According to r2SCAN, open-framework Si (Si24) ((010)-plane biaxial strain: -1%) (remark: without LO-TO splitting) has a highest zone-center phonon of 545 cm-1. As measured, unstrained Si (Fd-3m) has a highest zone-centre phonon of 520 cm⁻¹ (Raman scattering). According to PBEsol, half-Heusler SnRhTa (remark: without LO-TO splitting) has a highest zone-center phonon of 225 cm-1. At the r2SCAN level, trigonal Ga3In3Sb5As in P3m1, #156 (remark: without LO-TO splitting) shows a highest zone-center phonon of 219 cm-1. At the PBEsol level, tetragonal Cd3AuCa in I4mm, #107 (remark: without LO-TO splitting) shows a highest zone-center phonon of 161 cm-1. According to HSE06, monoclinic NbYS4 in P2/c, #13 (remark: without LO-TO splitting) has a highest zone-center phonon of 440 cm-1. According to HSE06, hexagonal AlNbZrC in P6_3mc, #186 (remark: without LO-TO splitting) has a highest zone-center phonon of 625 cm-1. At the HSE06 level, hexagonal Cu3Pt2Sr in P6/mmm, #191 (fixed SrPt2Au3 cell) (remark: without LO-TO splitting) shows a highest zone-center phonon of 131 cm-1. According to PET-OMAD-S (machine-learned potential), triclinic MoLuO4Br in P-1, #2 (uniaxially strained by +1.6% along [001], zero transverse strain) (remark: without LO-TO splitting) has a highest zone-center phonon of 910 cm-1. According to r2SCAN, trigonal IrKS2 in P-3m1, #164 (remark: without LO-TO splitting) has a highest zone-center phonon of 347 cm-1. At the r2SCAN level, KAlSeTe in I212121 (+1.2% uniaxial strain along [010]) (remark: without LO-TO splitting) shows a highest zone-center phonon of 373 cm-1. At the r2SCAN level, NiPd3In2 in P-3m1 (remark: without LO-TO splitting) shows a highest zone-center phonon of 194 cm-1. According to PET-OMat-S (machine-learned potential), MnBi2 in Pnnm (remark: not the ground state; without LO-TO splitting) has a highest zone-center phonon of 201 cm-1. At the EAM (force field) level, rhombohedral Cu3Co in R-3m, #166 (remark: without LO-TO splitting) shows a highest zone-center phonon of 290 cm-1. At the r2SCAN level, tetragonal CuNaC2 in P4/mmm, #123 (remark: without LO-TO splitting) shows a highest zone-center phonon of 2000 cm-1. According to SOGGA11, cubic NbAlO4 in F-43m, #216 (fixed GaNbO4 cell) (remark: without LO-TO splitting) has a highest zone-center phonon of 934 cm-1. According to PBEsol, rhombohedral ZnAgNiSr in R3m, #160 (remark: without LO-TO splitting) has a highest zone-center phonon of 215 cm-1. At the r2SCAN level, rhombohedral GaIn4AsSb4 in R3m, #160 (under an applied pressure of 6 GPa) (remark: without LO-TO splitting) shows a highest zone-center phonon of 237 cm-1. According to PBEsol, monoclinic Al2GaAs2Sb in Cm, #8 (remark: without LO-TO splitting) has a highest zone-center phonon of 351 cm-1. According to r2SCAN, NiAs-type SnPt in P6_3/mmc, #194 ((11-20)-plane biaxial strain: +1.6%) (remark: without LO-TO splitting) has a highest zone-center phonon of 172 cm-1. According to CHGNet 0.3.0 (machine-learned potential), tetragonal NbTiPb2O6 in P4/mmm, #123 ((001)-plane biaxial strain: -1%) (remark: without LO-TO splitting) has a highest zone-center phonon of 425 cm-1. At the r2SCAN level, tetragonal Na2Ca2SbBi in P4mm, #99 (remark: without LO-TO splitting) shows a highest zone-center phonon of 209 cm-1. According to LDA, CdI2-type VI2 in P-3m1 (-3% uniaxial strain along [1-100]) (remark: without LO-TO splitting) has a highest zone-center phonon of 214 cm-1. At the r2SCAN level, triclinic As4O7 in P-1, #2 (remark: without LO-TO splitting) shows a highest zone-center phonon of 847 cm-1. According to PBEsol, monoclinic PdTlRbF3Br in Pm, #6 ((001)-plane biaxial strain: -2%) (remark: without LO-TO splitting) has a highest zone-center phonon of 505 cm-1.